Simulation summary

1. Ni2PtRuGe4 [Pm, No. 6]: LDA average volume per atom 13.9 A^3/atom